First-principles data

GAM run on monoclinic CuAg2InP2O8 in No. 12 (remark: doubtful: it includes the strain energy of another functional's geometry) finished: formation energy referenced to the C2/m phases of Ag3InP2O8 and Cu3InP2O8 = -21.75 meV per atom